First-principles data

Within LAK on r2SCAN geometries, an O vacancy (charge +1; the missing O was bonded to 3 In and 1 Ga; nearest metals In at 2.1 Å, In at 2.3 Å, Ga at 2.7 Å, In at 2.8 Å and In at 3.6 Å) in a-InGaZnO<sub>4</sub> model prepared by cooling at 270 K/ps (remark: not checked against measurements; a learned potential made the glass; it may ionize in a larger cell; this form is never the stable one in HSE06) is found to have a standard deviation of the whole ESR pattern from In, Ga and H hyperfine splittings of 539.7 mT, a standard deviation of the whole ESR pattern from In, Ga and H hyperfine splittings (without the nucleus that adds most) of 27.5 mT and a participation ratio of the spin (as a share of a cell of about 170 atoms) of 0.033.